DFT results

Formula; Symmetry; Case; Theory; Remark; ²⁰⁹Bi isotropic hyperfine parameter a [MHz]; b for ²⁰⁹Bi (A∥ = a + 2b) [MHz]
cubic Y2O3; Ia-3; Bi on Y's site, charge -1, spin 1/2, on the Y site with 6 O at a mean 2.28 Å, about C3 symmetry, nucleus: Bi with 6 O at 2.37 to 2.61 Å, part of the defect and with the most spin; DD-PBE0 on HSE06 geometries; "this charge is never the stable one; the isotropic part lacks core polarization"; -1588; 618